First-principles data

- Ba2CuF6 in #64: r2SCAN+U average volume of barium atoms by Bader partitioning 23.0 Å^3, average volume of copper atoms by Bader partitioning 8.9 Å^3, average volume of fluorine atoms by Bader partitioning 13.5 Å^3
- Zr3Ru in P4/mmm: r²SCAN average volume of zirconium atoms by Bader partitioning 19.0 Å^3, average volume of ruthenium atoms by Bader partitioning 23.4 Å^3
- CoGe2Pd in #26: r²SCAN average volume of cobalt atoms by Bader partitioning 11.9 Å^3, average volume of palladium atoms by Bader partitioning 16.8 Å^3, average volume of germanium atoms by Bader partitioning 14.7 Å^3
- Mn2RhTe6 in P-31m: r2SCAN+rVV10 average volume of manganese atoms by Bader partitioning 12.4 Å^3, average volume of rhodium atoms by Bader partitioning 17.6 Å^3, average volume of tellurium atoms by Bader partitioning 31.4 Å^3
- Na2CuFeO4 in P2/m: r2SCAN+U average volume of sodium atoms by Bader partitioning 7.5 Å^3, average volume of copper atoms by Bader partitioning 8.1 Å^3, average volume of iron atoms by Bader partitioning 7.6 Å^3, average volume of oxygen atoms by Bader partitioning 13.0 Å^3
- C7H5Br2O2Re in P21/m: r2SCAN+rVV10 average volume of rhenium atoms by Bader partitioning 14.1 Å^3, average volume of hydrogen atoms by Bader partitioning 5.9 Å^3, average volume of carbon atoms by Bader partitioning 10.1 Å^3, average volume of oxygen atoms by Bader partitioning 20.1 Å^3, average volume of bromine atoms by Bader partitioning 35.9 Å^3
- FrGaO8S2 in #147: r²SCAN average volume of francium atoms by Bader partitioning 40.9 Å^3, average volume of gallium atoms by Bader partitioning 6.7 Å^3, average volume of sulfur atoms by Bader partitioning 3.5 Å^3, average volume of oxygen atoms by Bader partitioning 15.3 Å^3
- AgCeF6Rb in #149: r²SCAN average volume of rubidium atoms by Bader partitioning 27.8 Å^3, average volume of silver atoms by Bader partitioning 21.1 Å^3, average volume of cerium atoms by Bader partitioning 15.9 Å^3, average volume of fluorine atoms by Bader partitioning 18.2 Å^3
- AgLa6Se5 in #12: r2SCAN+rVV10 average volume of silver atoms by Bader partitioning 36.0 Å^3, average volume of lanthanum atoms by Bader partitioning 23.8 Å^3, average volume of selenium atoms by Bader partitioning 32.8 Å^3
- AlB2Ru5Zr2 in #127: r²SCAN average volume of zirconium atoms by Bader partitioning 12.2 Å^3, average volume of ruthenium atoms by Bader partitioning 17.4 Å^3, average volume of aluminum atoms by Bader partitioning 6.2 Å^3, average volume of boron atoms by Bader partitioning 7.7 Å^3
- CdMgTe2 in #122: r2SCAN+rVV10 average volume of magnesium atoms by Bader partitioning 7.6 Å^3, average volume of cadmium atoms by Bader partitioning 24.5 Å^3, average volume of tellurium atoms by Bader partitioning 51.9 Å^3
- AlNiTa4 in #124: r²SCAN average volume of tantalum atoms by Bader partitioning 17.3 Å^3, average volume of nickel atoms by Bader partitioning 14.3 Å^3, average volume of aluminum atoms by Bader partitioning 13.0 Å^3
- ScNi2Si2 in I4/mmm: r²SCAN average volume of scandium atoms by Bader partitioning 10.9 Å^3, average volume of nickel atoms by Bader partitioning 13.7 Å^3, average volume of silicon atoms by Bader partitioning 15.2 Å^3
- MgSr2 in #123: r²SCAN average volume of strontium atoms by Bader partitioning 37.4 Å^3, average volume of magnesium atoms by Bader partitioning 55.7 Å^3
- Ba8Bi5Br in I-4: r2SCAN+rVV10 average volume of barium atoms by Bader partitioning 31.7 Å^3, average volume of bismuth atoms by Bader partitioning 58.2 Å^3, average volume of bromine atoms by Bader partitioning 44.3 Å^3
- ScPd6Au in P4/mmm: r²SCAN average volume of scandium atoms by Bader partitioning 9.8 Å^3, average volume of palladium atoms by Bader partitioning 16.3 Å^3, average volume of gold atoms by Bader partitioning 17.4 Å^3
- FeNiZn2 in #123: r²SCAN average volume of iron atoms by Bader partitioning 12.6 Å^3, average volume of nickel atoms by Bader partitioning 11.9 Å^3, average volume of zinc atoms by Bader partitioning 12.0 Å^3
- AuSY3 in #62: r2SCAN+rVV10 average volume of yttrium atoms by Bader partitioning 19.1 Å^3, average volume of gold atoms by Bader partitioning 40.0 Å^3, average volume of sulfur atoms by Bader partitioning 26.9 Å^3
- FeNpO5Sr in #15: r2SCAN+U average volume of strontium atoms by Bader partitioning 17.8 Å^3, average volume of iron atoms by Bader partitioning 12.4 Å^3, average volume of neptunium atoms by Bader partitioning 14.0 Å^3, average volume of oxygen atoms by Bader partitioning 15.5 Å^3
- Ac3ScP2N6 in P-3m1: r²SCAN average volume of scandium atoms by Bader partitioning 8.5 Å^3, average volume of actinium atoms by Bader partitioning 22.3 Å^3, average volume of phosphorus atoms by Bader partitioning 13.7 Å^3, average volume of nitrogen atoms by Bader partitioning 14.3 Å^3
- Co3N3Ti4Zr2 in #15: r²SCAN average volume of zirconium atoms by Bader partitioning 13.8 Å^3, average volume of titanium atoms by Bader partitioning 9.1 Å^3, average volume of cobalt atoms by Bader partitioning 17.3 Å^3, average volume of nitrogen atoms by Bader partitioning 11.3 Å^3
- Fe25La2P12 in #55: r²SCAN average volume of lanthanum atoms by Bader partitioning 19.8 Å^3, average volume of iron atoms by Bader partitioning 10.6 Å^3, average volume of phosphorus atoms by Bader partitioning 15.3 Å^3
- NbPt5Ti4 in #123: r²SCAN average volume of titanium atoms by Bader partitioning 9.8 Å^3, average volume of niobium atoms by Bader partitioning 13.3 Å^3, average volume of platinum atoms by Bader partitioning 20.5 Å^3
- AcK3O6Tl2 in #12: r²SCAN average volume of potassium atoms by Bader partitioning 19.0 Å^3, average volume of thallium atoms by Bader partitioning 17.3 Å^3, average volume of actinium atoms by Bader partitioning 21.5 Å^3, average volume of oxygen atoms by Bader partitioning 15.6 Å^3